Computed values

Q: What does HSE06@PBE give for O5 Sn1 W1 (Cc) (at 4 GPa)?
A: The calculated E_g^dir is 3.457 eV.

Task: estimate the rev-vdW-DF2 result for Mo1 Pb1 Se4 (P3m1).
Answer: atomic volume 23.5 Å3/atom

Task: estimate the PBEsol result for Ge4 Se3 Sn2 Te3 (Cm).
Answer: calculated E_g 0.22 eV

Task: estimate the r2SCAN result for NbWTi2O8 (Cm) (+0.5% biaxial strain in the (001) plane).
Answer: density of states N(E) averaged over approximately E_F ± 0.4 eV 0.153 states/eV per atom, strain energy per atom 0.697 meV/atom and mean in-plane stress (negative in compression) 1.911 GPa